DFT results

We ran AM05 on CoPtPdCu (F-43m) and found that its electronic density of states near the Fermi level (within about 0.2 eV) is 1.518 states/eV per atom, its average Fermi velocity is 1.729 10⁵ m/s, its DOS spin polarization near E_F is -86.07 % and its highest spin magnetic moment among all atomic sites is 2.001 Bohr magnetons.